First-principles data

Compound	Case	Method	Remark	²H NMR quadrupolar coupling parameter C_Q [MHz]	Asymmetry parameter of the nuclear quadrupole interaction
amorphous In-Zn-O with In:Zn = 1:5	H atom (neighbours Zn at 1.66 Å (which has 3 O), In at 1.89 Å (4 O); nearest O at 2.61 and 2.66 Å) at an O vacancy with one H 2.6 Å away (charge +1; as H on metal; the missing O was bonded to 1 In and 3 Zn; the metals nearest to the vacant site are Zn at 2.4 Å, Zn at 2.6 Å, Zn at 2.7 Å, In at 2.9 Å and Zn at 3.1 Å)	HSE06 on r²SCAN geometries	such values missed their lab check, which had only other elements; a learned potential made the glass; includes a lasting rearrangement of the glass	0.067	0.37
non-crystalline In–Ga–Zn oxide with [In]:[Ga]:[Zn] = 1:3:2	H atom (of a hydroxyl; nearest O at 0.969 and 2.82 Å; its O has Ga at 1.86 Å (which has 4 O), Zn at 2.07 Å (5 O)) at interstitial H (charge -1; as a hydroxyl; nearest metals Ga at 2.3 Å, Zn at 2.5 Å, Zn at 3.0 Å, In at 3.2 Å and Zn at 3.4 Å)	r2SCAN	such values missed their lab check, which had only other elements; a learned potential made the glass; metals trap two of the electrons, and in HSE06 such forms are almost never as stable as charge +1	0.292	0.09
amorphous In-Ga-O with In:Ga = 2:1	H atom (of a hydroxyl; nearest O at 1.014 and 1.52 Å; its O has Ga at 1.86 Å (which has 5 O), Ga at 1.96 Å (6 O)) at an O vacancy holding two H (charge +2; as one H on metal and a hydroxyl; the missing O was bonded to 1 In and 2 Ga; nearest metals Ga at 1.8 Å, Ga at 2.0 Å, In at 2.6 Å, In at 3.3 Å and In at 3.3 Å)	HSE06 on r²SCAN geometries	such values missed their lab check, which had only other elements; a learned potential made the glass; includes a lasting rearrangement of the glass	0.157	0.17
amorphous In-Ga-O with In:Ga = 1:5	H atom (neighbours Ga at 1.58 Å (which has 3 O), Ga at 2.19 Å (5 O); nearest O at 2.62 and 2.66 Å) at an O vacancy holding one H (charge -1; as H on metal; the missing O was bonded to 3 Ga; nearest metals Ga at 2.0 Å, Ga at 2.2 Å, Ga at 2.2 Å, Ga at 3.4 Å and In at 3.5 Å)	r2SCAN	such values missed their lab check, which had only other elements; a learned potential made the glass; it may ionize in a larger cell; metals trap two of the electrons, and in HSE06 such forms are almost never as stable as charge +1	0.082	0.08